Q: What does r2SCAN give for Mg2As (I4/mmm)?
A: The bulk elastic modulus is 61 GPa.

Q: What does r2SCAN give for Ca3Mg2In4 (C2/m)?
A: The bulk elastic modulus is 39 GPa.

Q: What does r2SCAN+U give for Co2O(PO4) (#15)?
A: The bulk elastic modulus is 162 GPa.

Task: estimate the r2SCAN result for V12ZnSn3 (#47).
Answer: bulk elastic modulus 119 GPa

Task: estimate the r2SCAN result for CaAu2S2 (#141).
Answer: bulk elastic modulus 47 GPa

Q: What does r2SCAN give for Ca2Mg3Cu2 (#65)?
A: The bulk elastic modulus is 38 GPa.

Task: estimate the r2SCAN result for NbFe4Sn (F-43m).
Answer: bulk elastic modulus 161 GPa

Task: estimate the r2SCAN result for Ni2Ga2Si (#164).
Answer: bulk elastic modulus 159 GPa